Relaxed structures from a DFT study of the gas-phase oxidative addition Pt(acac)2 + N2H4 → Pt(acac)2(NH2)2; acac: acetylacetonate

They can include metastable forms and fragments. Learned potentials proposed many of the starting structures.

A free molecule (10 C, 18 H, 2 N, 4 O and 1 Pt atoms, singlet), relaxed in ωB97X-D3(BJ):
35
pbc="F F F"
Pt -0.841 -0.007 -0.269
C 1.358 -2.659 2.352
H 2.312 -2.635 1.807
H 1.541 -2.615 3.434
H 0.862 -3.613 2.113
C 0.474 -1.536 1.868
O 0.454 -1.375 0.616
C -0.25 -0.78 2.822
H -0.101 -1.05 3.867
C -1.129 0.275 2.58
C -1.789 0.977 3.74
H -1.464 0.576 4.708
H -1.557 2.051 3.689
H -2.88 0.869 3.647
O -1.472 0.767 1.444
C 0.734 -0.988 -4.076
H 0.915 -2.058 -3.893
H -0.211 -0.903 -4.635
H 1.552 -0.575 -4.679
C 0.584 -0.281 -2.753
O -0.348 -0.784 -2.025
C 1.421 0.791 -2.447
H 2.146 1.068 -3.212
C 1.442 1.556 -1.255
C 2.423 2.698 -1.145
H 2.87 2.702 -0.14
H 1.865 3.641 -1.264
H 3.21 2.652 -1.909
O 0.701 1.391 -0.248
N -2.284 -1.356 -0.126
H -2.264 -1.892 -0.992
H -3.174 -0.861 -0.139
N -1.96 1.313 -1.23
H -2.461 1.84 -0.515
H -2.68 0.8 -1.736

The reactants' complex (10 C, 18 H, 2 N, 4 O and 1 Pt atoms, singlet), relaxed in ωB97X-D3(BJ):
35
pbc="F F F"
Pt 0.571 0.954 -0.193
C 0.579 0.024 3.715
H 0.407 -0.844 4.367
H 1.304 0.702 4.19
H -0.359 0.587 3.588
C 1.095 -0.359 2.349
O 1.402 0.675 1.612
C 1.214 -1.69 2.008
H 0.837 -2.411 2.738
C 1.835 -2.252 0.829
C 1.679 -3.753 0.645
H 2.403 -4.117 -0.096
H 1.805 -4.293 1.595
H 0.659 -3.962 0.28
O 2.481 -1.62 -0.019
C -1.716 1.719 -3.718
H -1.177 2.62 -4.047
H -2.791 1.852 -3.896
H -1.35 0.876 -4.324
C -1.404 1.457 -2.266
O -0.156 1.311 -2.022
C -2.445 1.388 -1.332
H -3.455 1.534 -1.715
C -2.32 1.142 0.051
C -3.561 1.087 0.908
H -3.485 1.85 1.697
H -3.608 0.105 1.405
H -4.48 1.249 0.33
O -1.237 0.954 0.685
N 2.632 0.377 -2.278
H 1.802 0.658 -2.793
H 2.575 -0.634 -2.18
N 2.445 0.873 -0.938
H 2.942 1.756 -0.867
H 2.876 0.186 -0.309
